Computed values

Q: What does HSEsol give for ZrTiSi2O8 (space group I-4m2)?
A: The ΔE_mix vs. I41/amd ZrSiO4 and I41/amd TiSiO4 is 25.24 meV/atom.